Formula; Space group; Method; Mean plasma frequency [eV]
AgMo6S8 Chevrel phase; -; r2SCAN+rVV10, from the Fermi surface; 1.74
LiCoAs; P4/nmm; r2SCAN, from the Fermi surface; 3.15
Sr2YCu3O7; Pmmm; r2SCAN, from the Fermi surface; 2.40
Nb3WS8; R3m; r2SCAN, from the Fermi surface; 2.60
Y3IrBr3; P21/m; r2SCAN+rVV10, from the Fermi surface; 1.47
Ta3Co2Ru4B6; P1; r2SCAN, from the Fermi surface; 1.41
TaIr; P4/mmm; r2SCAN, from the Fermi surface; 7.65
KAu5; P6/mmm; r2SCAN+rVV10, from the Fermi surface; 5.64